## BaLaNiO4 in Cmcm
PBEsol results
volume per atom: 13.4 Å3/atom

## TeSO4 in Ima2
r2SCAN results
volume per atom: 14.9 Å3/atom